crystal, space group, case, theory, remark, surface energy [J/m2]
CsKPdH4 (100) surface, I-4m2, 9.1 Å thick layer, AM05, doubtful: it includes the strain energy of another functional's geometry, 0.16
Sc2TiZn3 (110) surface, P4/mmm, 13.7 Å thick layer, PET-MAD-S 1.6 (machine-learned potential), -, 1.60
Ba3AuAg3 (001) surface, C2/m, 15.9 Å thick layer, optB88-vdW, doubtful: it includes the strain energy of another functional's geometry, 0.54
PbSn2Te3 (100) surface, Immm, 4.5 Å thick layer, GGA-PBEsol, -, 0.24
Ca2Ni3O8 (110) surface, C2/m, 15.0 Å thick layer, HSEsol, doubtful: it includes the strain energy of another functional's geometry, 1.27
MgPb4S2Se3, R3m, "(11-20) surface, 6.2 Å film", HSE, "doubtful: the cells may differ in a second way, such as a distortion that only some of them made, so their differences needn't come from the stated change", 0.46
MoNiAu2 (110) surface, P4mm, 3.9 Å thick layer, r2SCAN+rVV10, -, 1.95
SrRhAs (11-20) surface, P63/mmc, 4.2 Å thick layer, HSE, doubtful: it includes the strain energy of another functional's geometry, 0.91
HfZrBi (110) surface, I4mm, 10.6 Å thick layer, r²SCAN, -, 1.26
SrOsO3 (001) surface, C2/m, 8.2 Å thick layer, r2SCAN+rVV10, -, 1.10
HfPo (001) surface, Fm-3m, 11.9 Å thick layer, PBEsol+SOC, doubtful: it includes the strain energy of another functional's geometry, -0.98
Sr2NiCu, P63/mmc, "(10-10) surface, 3.6 Å film", r2SCAN+rVV10, -, 0.94
Sc4PdIn3, P4/mmm, "(110) surface, 4.6 Å film", SevenNet-l3i5 (machine-learned potential), -, 0.71
Ca6NiAs2, P-62m, "(10-10) surface, 20.4 Å film", LDA, doubtful: it includes the strain energy of another functional's geometry, 0.57
Mg2ScZn, P4mm, "(110) surface, 8.9 Å film", HSEsol, doubtful: it includes the strain energy of another functional's geometry, 1.03
LaAuO3 (100) surface, P21/m, 7.6 Å thick layer, HSE, -, 0.60
monoclinic Ba2BiSbO6 (010) surface, -, 12.0 Å thick layer, GGA-PBEsol, -, 0.86
AmCl3 (0001) surface, P63/m, 4.1 Å thick layer, PBEsol+U, doubtful: it includes the strain energy of another functional's geometry, 0.04
BaRh2In (11-20) surface, R-3m, 9.2 Å thick layer, vdW-DF-C09, doubtful: it includes the strain energy of another functional's geometry, 1.28
YInBi2, P4/mmm, "(110) surface, 11.8 Å film", r²SCAN, -, 0.45
Y6Ga2Al (10-10) surface, P-62m, 6.7 Å thick layer, r²SCAN, -, 1.07
CaSn2S3 (110) surface, I4/mmm, 11.4 Å thick layer, r²SCAN, doubtful: the reference from which the result counts may be unsound, 0.09
GaAlBAs3 (010) surface, Imm2, 11.3 Å thick layer, GGA-PBEsol, -, 0.74
In5As2Sb3, Imm2, "(010) surface, 11.2 Å film", r2SCAN+D3(BJ)-ATM+SOC, doubtful: it includes the strain energy of another functional's geometry, 0.53
HfTiNiSi2 (100) surface, I-4m2, 5.7 Å thick layer, GGA-PBEsol, -, 1.87
In2GaAl2As5, Imm2, "(010) surface, 8.3 Å film", r2SCAN+D4, -, 0.80
Pd2Al (001) surface, Pnma, 3.9 Å thick layer, r²SCAN, -, 1.80
LaRuZn (10-10) surface, P-62m, 6.0 Å thick layer, MS-B86bl, doubtful: it includes the strain energy of another functional's geometry, 1.10
ScHfIrCu, F-43m, "(110) surface, 4.5 Å film", GGA-PBEsol, -, 1.58
MgZn2S2Te (100) surface, Imm2, 4.0 Å thick layer, LDA, doubtful: it includes the strain energy of another functional's geometry, 0.47
BeZnS2 (100) surface, Pna21, 15.5 Å thick layer, PET-OMAD-S (machine-learned potential), -, 0.55
Ti6Ga2As (10-10) surface, P-62m, 6.0 Å thick layer, PET-OMAD-S (machine-learned potential), -, 2.04